First-principles data

formula; space group; theory; result
Pt2NiCuAl2; R3m; r²SCAN+rVV10; electronic DOS in a window of about ±0.2 eV centered on the Fermi energy 0.465 states/eV per atom
SrMgAg2; R-3m; BLYP; "electronic DOS in a window of about ±0.2 eV centered on the Fermi energy 0.471 states/eV per atom; average band velocity magnitude at EF 7.454 10⁵ m/s"